Formula & Space group & Case & Theory & Remark & Result \\
\hline
MnB2 & P6/mmm & neutral Mn vacancy, 24-atom cell & DFT-PBE & - & density of states within about 0.4 eV of the Fermi energy 0.307 states/eV per atom; spin polarisation in the vicinity of the Fermi level 18.84 %; total spin magnetic moment of the cell 3.799 μ_B; maximum local spin moment 2.322 μ_B \\
hcp cobalt(10$\bar{1}$0) slab & - & thickness t = 6.4 Å & RPBE & - & density of states within about 0.2 eV of the Fermi energy 0.928 states/eV per atom; spin polarisation in the vicinity of the Fermi level -70.32 %; maximum local spin moment 1.791 μ_B \\
LiSrSbS3 & P21/c & Co substituting for Li, 1 in 4 & AM05 & doubtful & theoretical maximum gap around the Fermi energy 0.273 eV \\
lonsdaleite (carbon) & P6$_{3}$/mmc, no. 194 & (0001) surface, hydrogen-terminated film, 8.3 Å thick & r²SCAN+D3(BJ) & - & ionization potential (IP) 3.41 eV \\